Computed values

r2SCAN+rVV10 gives R-3c Fe2O3(01-12) on Fm-3m HfO2(110) a work of separation of 1.94 J/m², a shortest distance across of 1.89 Å and an interface dipole of 0.883 eV.
r2SCAN+rVV10 gives Fm-3m Pd(100) on I-4 ZnIn2Te4(100) (remark: this method failed a lab check: work of separation) a work of separation of 2.30 J/m².
r2SCAN+rVV10 predicts that trigonal PtS<sub>2</sub>(0001) on trigonal MgI<sub>2</sub>(0001) has a work of separation of 0.213 J/m², a shortest distance across of 3.68 Å and an interface dipole of 0.191 eV.
r2SCAN+rVV10 gives t-HfO<sub>2</sub>(001) on orthorhombic Rb<sub>2</sub>PtS<sub>2</sub>(001), lattice match 2 a work of separation of 0.338 J/m², a shortest distance across of 3.02 Å and an interface dipole of 1.34 eV.
r2SCAN+rVV10 predicts that orthorhombic AlTaO<sub>4</sub>(001) on β-ThCl<sub>4</sub>(101) has a work of separation of 0.467 J/m², a shortest distance across of 2.35 Å and an interface dipole of -0.548 eV.
r2SCAN+rVV10 predicts that CrB-type TaB(001) on rhombohedral GeSb<sub>2</sub>Te<sub>4</sub>(0001) (remark: this method failed a lab check: work of separation) has a work of separation of 1.51 J/m².
r2SCAN+rVV10 gives hexagonal WN(0001) on rhombohedral CaCO<sub>3</sub>(0001) (remark: this method failed a lab check: work of separation) a work of separation of 1.65 J/m².
r2SCAN+rVV10 predicts that TiO<sub>2</sub>(100) (P4<sub>2</sub>/mnm) on B3 AlSb(110) has a work of separation of 1.08 J/m², a shortest distance across of 1.79 Å and an interface dipole of 0.110 eV.